| crystal | symmetry | theory | result |
|---|---|---|---|
| Ba3Ti3O8 | P-1 | r²SCAN+U | average Bader volume per Ba atom 21.9 Å3; average Bader volume per Ti atom 9.5 Å3; average Bader volume per O atom 13.0 Å3 |
| Ag1 Rh1 Zr4 | P4/mmm, no. 123 | r2SCAN meta-GGA | average Bader volume per Zr atom 18.7 Å3; average Bader volume per Rh atom 23.2 Å3; average Bader volume per Ag atom 24.2 Å3 |
| Cu1 Sb2 Yb1 | P4/nmm, no. 129 | r2SCAN meta-GGA | average Bader volume per Yb atom 16.6 Å3; average Bader volume per Cu atom 15.0 Å3; average Bader volume per Sb atom 29.8 Å3 |
| Ag1 Ba1 Ge2 Mg1 | I-4m2, no. 119 | r2SCAN meta-GGA | average Bader volume per Ba atom 26.6 Å3; average Bader volume per Mg atom 7.4 Å3; average Bader volume per Ag atom 24.4 Å3; average Bader volume per Ge atom 29.9 Å3 |
| langasite-type STGS | - | r2SCAN meta-GGA | average Bader volume per Sr atom 17.2 Å3; average Bader volume per Ga atom 8.1 Å3; average Bader volume per Ta atom 8.8 Å3; average Bader volume per Si atom 2.9 Å3; average Bader volume per O atom 15.2 Å3 |
| Ga1 Ge1 N1 Ra2 | P21/m, no. 11 | r²SCAN+rVV10 | average Bader volume per Ra atom 32.8 Å3; average Bader volume per Ga atom 20.2 Å3; average Bader volume per Ge atom 38.1 Å3; average Bader volume per N atom 18.9 Å3 |
| Sc2Ni6Si | P-3m1 | r2SCAN meta-GGA | average Bader volume per Sc atom 10.1 Å3; average Bader volume per Ni atom 13.7 Å3; average Bader volume per Si atom 12.6 Å3 |
| RuSiON5H12F7 | Pc | r²SCAN+rVV10 | average Bader volume per Ru atom 11.6 Å3; average Bader volume per Si atom 2.3 Å3; average Bader volume per O atom 14.2 Å3; average Bader volume per N atom 13.3 Å3; average Bader volume per H atom 2.8 Å3; average Bader volume per F atom 14.6 Å3 |
| Rb2Mn(SeO4)2·6H2O | P21/c, no. 14 | r²SCAN+U | average Bader volume per Rb atom 27.6 Å3; average Bader volume per Mn atom 10.3 Å3; average Bader volume per H atom 1.7 Å3; average Bader volume per Se atom 8.7 Å3; average Bader volume per O atom 18.5 Å3 |
| Co1 Ga1 Zr1 | P-62m, no. 189 | r2SCAN meta-GGA | average Bader volume per Zr atom 14.2 Å3; average Bader volume per Co atom 15.9 Å3; average Bader volume per Ga atom 17.7 Å3 |
| Ga2 Pt8 V1 | C2/m, no. 12 | r2SCAN meta-GGA | average Bader volume per V atom 9.2 Å3; average Bader volume per Pt atom 16.9 Å3; average Bader volume per Ga atom 10.2 Å3 |
| As1 Na1 O9 W2 | P212121, no. 19 | r2SCAN meta-GGA | average Bader volume per Na atom 9.5 Å3; average Bader volume per W atom 8.9 Å3; average Bader volume per As atom 7.5 Å3; average Bader volume per O atom 15.5 Å3 |
| Nb3Mo3B4 | Amm2 | r2SCAN meta-GGA | average Bader volume per Nb atom 12.2 Å3; average Bader volume per Mo atom 14.3 Å3; average Bader volume per B atom 10.2 Å3 |
| Ag2 Au2 Ga1 | Cmcm, no. 63 | r2SCAN meta-GGA | average Bader volume per Ag atom 16.5 Å3; average Bader volume per Au atom 21.2 Å3; average Bader volume per Ga atom 13.6 Å3 |
| Ag1 Cl12 Mn5 | C2/m, no. 12 | r²SCAN+U+rVV10 | average Bader volume per Ag atom 16.4 Å3; average Bader volume per Mn atom 11.2 Å3; average Bader volume per Cl atom 28.3 Å3 |
| Ca3LaFe4O12 | Pm | r²SCAN+U | average Bader volume per Ca atom 11.4 Å3; average Bader volume per La atom 16.6 Å3; average Bader volume per Fe atom 6.8 Å3; average Bader volume per O atom 12.0 Å3 |